Simulation summary

With DFT-r2SCAN, we obtain for interstitial H in amorphous In-W oxide (In:W = 14:1) (remark: a learned potential made the glass; not checked against measurements; the RPA puts such levels lower in energy; single trapped electrons weren't searched, and may be lower in hybrids; some of its traps are shallow in r2SCAN, and may ionise in a larger cell) a standard deviation among samples of the (+1/-1) adiabatic transition level, each charge's most stable site of 0.16 eV.

With DFT-r2SCAN, we obtain for V_O in amorphous In-Zn-O (In:Zn = 1:2 at. ratio) (remark: a learned potential made the glass; not checked against measurements; the RPA puts such levels lower in energy; some of its traps are shallow in r2SCAN, and may ionise in a larger cell) a standard deviation among samples of the (+2/0) adiabatic transition level, each charge's most stable site of 0.13 eV.

With HISS, we obtain for amorphous indium tin oxide (In:Sn = 9:1 in atomic ratio) with interstitial hydrogen (remark: a learned potential made the glass; not checked against measurements) a standard deviation across samples of the (+1/-1) charge transition level, using the most stable site for each charge state (hydride only for charge -1) of 0.17 eV.

Calculations on interstitial hydrogen in amorphous indium tin zinc oxide (In:Sn:Zn = 4:1:1) with HISS (remark: a learned potential made the glass; not checked against measurements; some of its traps are shallow in r2SCAN, and may ionise in a larger cell) yield a standard deviation among samples of the (+1/-1) adiabatic transition level, each charge's most stable site of 0.11 eV.

With DFT-HSE06, we obtain for interstitially incorporated H in amorphous In–Ga–Sn–Zn–O (atomic ratio In:Ga:Sn:Zn = 2:1:1:2) (remark: a learned potential made the glass; not checked against measurements; the RPA puts such levels lower in energy; some of its traps are shallow in r2SCAN, and may ionise in a larger cell) a standard deviation among samples of the (+1/-1) adiabatic transition level, each charge's most stable site of 0.22 eV.

With DFT-r2SCAN, we obtain for interstitial hydrogen in amorphous indium silicon zinc oxide (In:Si:Zn = 3:1:2) (remark: a learned potential made the glass; not checked against measurements; the RPA puts such levels lower in energy; some of its traps are shallow in r2SCAN, and may ionise in a larger cell) a standard deviation among samples of the (+1/-1) adiabatic transition level, each charge's most stable site of 0.17 eV.